Simulation summary

Q: What does r2SCAN give for Ru$_2$BiO$_6$ (P$\bar{3}$1m)?
A: The electron effective mass in the ab plane is 1.2 mₑ and the m$_e$*[001] is 4.0 mₑ.

Task: estimate the r2SCAN result for LuRaF$_5$ (C2/c).
Answer: distance between the nearest lutetium and fluorine atoms 2.19 Å and distance between the nearest radium and fluorine atoms 2.73 Å